| Formula | Space group | System | Functional | Mean Bi 4f7/2 binding energy with a core hole [eV] | Range of the Bi 4f7/2 binding energies over the sites [eV] |
|---|---|---|---|---|---|
| bismuth diselenide (BiSe$_2$) | C2/m, no. 12 | element: Bi | r2SCAN, with a core hole | 157.65 | 0.00 |